hexagonal GaN, Fe-As pair (Fe_Ga–As_N), charge +1, spin 2, about C3v symmetry, nucleus: Ga with 4 N at 1.94 to 2.00 Å, 4.66 Å from the atom with the most spin
functional: HSE
remark: may be spin-contaminated; the isotropic part lacks core polarization
gallium-69 contact hyperfine constant: 1.61 MHz
dipolar hyperfine coupling T(⁶⁹Ga) (A∥ = A_iso + 2T): 0.60 MHz